Computed values

BaZrAs2O8 (#147) was studied in DFT-HSE06, where its mean electron effective mass equals 0.76 electron masses.
Within DFT-r2SCAN, CuAg3Ge2S4Te2 (#1) is found to have a mean electron effective mass of 0.10 electron masses.
RbIBr2 (#194) was studied in DFT-HSE06, where its mean electron effective mass equals 0.76 electron masses.
Within DFT-HSE06, Cd2Pb3S3Se2 (#44) is found to have a mean electron effective mass of 0.70 electron masses.
Ga3B4As7 (#160) was studied in TASK, where its mean electron effective mass equals 0.22 electron masses.
Within DFT-r2SCAN, GaAlPSb (#17) is found to have a mean electron effective mass of 0.16 electron masses.
Within SG4, K2ScF5 (#123) (remark: doubtful) is found to have a mean electron effective mass of 3.70 electron masses.
Within AM05, BaSe2 (#139) (remark: doubtful: it relaxed to a cell whose proportions differ from the given one's by over 8%) is found to have a mean electron effective mass of 0.61 electron masses.
Within DFT-r2SCAN, RbMgCuSe2 (#67) (remark: doubtful) is found to have a mean electron effective mass of 0.35 electron masses.
Within DFT (LDA), CaInO6I (#149) is found to have a mean electron effective mass of 0.45 electron masses.
Cs2AsBr5 (#107) was studied in DFT-PBEsol, where its mean electron effective mass equals 0.75 electron masses.
MgIn2SeSTe2 (P1) was studied in mBJ, where its mean electron effective mass equals 0.27 electron masses.